Compound  System  Theory  Remark  Energy of substitution [eV]
fluorite-type CoSi2  As on the Si site (As(Si)), 1 in 16  LDA  doubtful: it includes the strain energy of another functional's geometry  0.94